Calculated properties

Fe-Ga compound Fe2Ga (space group Pnma), (013) slab | r2SCAN | E_surf: 1.74 J m-2
Ga2SiS2 (space group P-3m1), (0001) surface | r²SCAN+D4 | E_surf: 0.13 J m-2
Fe-Co compound Fe3Co (space group P4/mmm), (110) slab | r2SCAN | E_surf: 2.79 J m-2
copper metavanadate (CuV2O6) (space group Pbcn), (010) slab | r²SCAN+U+rVV10 | E_surf: 0.73 J m-2
CuAl3PN5(151) (space group C2221) | r2SCAN (remark: may be polar) | E_surf: 2.62 J m-2
Sr8Al12AsO24I(110) (space group P-43m) | r2SCAN (remark: may be polar) | E_surf: 1.17 J m-2
Hf6AgC4S4 (space group P2/m), (001) surface | r2SCAN | E_surf: 0.46 J m-2
Sc5In7Sn8 (space group P4/m), (001) surface | r2SCAN | E_surf: 0.58 J m-2
Sc4SeS5 (space group C2/m), (101) surface | r2SCAN | E_surf: 0.55 J m-2
PtCuBe2 (space group P21), (101) surface | r2SCAN | E_surf: 1.70 J m-2
Ta-Nb-W-Re compound Ta4NbWRe4 (space group I4/mmm), (101) slab | r2SCAN | E_surf: 3.48 J m-2
magnesium indium aluminum telluride MgInAlTe4 (space group I-4), (102) slab | r²SCAN+rVV10 | E_surf: 0.54 J m-2
monazite-type lanthanum vanadate(110) | r2SCAN | E_surf: 0.53 J m-2
calcium ferrite-type strontium scandate(100) | r2SCAN | E_surf: 1.21 J m-2
lithium indium molybdenum oxide Li11InMo6O24 (space group P1), (01-1) slab | r2SCAN | E_surf: 0.40 J m-2
Ta-Pt compound TaPt3 (space group Pmmn), (001) slab | r2SCAN | E_surf: 1.95 J m-2